Calculated properties

wurtzite Al0.75Sc0.25N with Ca on 18.8% of the cation sites and compensating vacancies on 6.25% of the N sites, stress-free, one quasi-random Al27Sc12Ca9N45 cell by r2SCAN -> c-axis longitudinal speed of sound under open-circuit conditions 7.66 km s⁻¹